First-principles data

We ran DFT (r2SCAN) on a neutral B vacancy in Sr2BN2F (Pnma) (B-rich) and found that its E$_{f}$ is 4.62 eV.
When the Ba6 S3 Se2 Te1(71$\bar{2}$) surface (No. 12) (terminated by Ba2SeS (out of Ba6 S3 Se2 Te1) over Ba6 S3 Se2 Te1, from the bulk band edges) is calculated with hybrid DFT (HSE06), the IP is 4.61 eV.